Computed values

Calculations on UWN<sub>4</sub> in P4/mmm, No. 123 with DFT (r2SCAN) yield a N(E) within ~0.2 eV of E<sub>F</sub> of 0.284 states/eV per atom. Calculations on Ru<sub>2</sub>CoPtNi<sub>2</sub> in P4mm, No. 99 with PET-OMat-S (machine-learned potential) yield a compression modulus of 219 GPa. With DFT (r2SCAN), we obtain for BaCaSeTe in P2/m, No. 10 (Pm order with 67% unlike pairs) an E − E(R3m ordering) of 24.68 meV atom⁻¹. With HSE06+D3(BJ), we obtain for Ca<sub>3</sub>Fe<sub>2</sub>O<sub>5</sub>Br<sub>2</sub> in I4/mmm, No. 139 (-4.5% biaxial strain in the (001) plane, other dimensions held) (remark: doubtful: the k-mesh, or the interpolation on it, may be too coarse) a calculated band gap of 0.00 eV. Calculations on Ti2AlC MAX phase in P63/mmc (+2% uniaxial strain along [0001], other dimensions held) with hybrid DFT (HSE06) yield a N(E) within ~0.2 eV of E<sub>F</sub> of 0.240 states/eV per atom, a strain energy of 5.236 meV atom⁻¹ and a uniaxial stress (+ tensile, − compressive) of 5.868 GPa. Calculations on ZrMnNi4Te6 in Pm with r2SCAN+rVV10 (remark: doubtful) yield an average distance from the Mn site to its 10 nearest neighbors of 2.822 Å. With hybrid DFT (HSE06), we obtain for CdTe in P4<sub>2</sub>/mnm, No. 136 (+1.12% shear strain between [001] and [110]) a mean nearest-neighbor separation of 2.817 Å, a smallest first-neighbour distance of cadmium of 2.815 Å and a distance from cadmium to the furthest atom in its first coordination sphere of 2.877 Å. Calculations on Ba2PBr in R-3m with AM05 yield a calculated band gap of 1.28 eV. Calculations on ZnGaAlS<sub>4</sub> in I-4, No. 82 with DFT (r2SCAN) yield a volume per atom of 20.9 Å³/atom. With PET-OMat-S (machine-learned potential), we obtain for MgCoGe in P4/nmm, No. 129 a compression modulus of 89 GPa. Calculations on BaSrMg<sub>2</sub>In<sub>6</sub> in C222, No. 21 (-4.5% biaxial strain in the (001) plane, other dimensions held) with AM05 yield a calculated band gap of 0.00 eV. Measurements on unstrained Nb5Te4 (Ti5Te4 type, I4/m) find a = 10.231, c = 3.719 Å. Calculations on Nb<sub>5</sub>Te<sub>4</sub> in I4/m, No. 87 (-1% biaxial strain in the (001) plane) with DFT (r2SCAN) yield a cell parameter a of 10.27 Å, a lattice parameter c of 3.752 Å, a calculated density of 8.184 g/cm³, a mean nearest-neighbor separation of 2.801 Å, a smallest first-neighbour distance of niobium of 2.785 Å and a distance from niobium to the furthest atom in its first coordination sphere of 2.997 Å.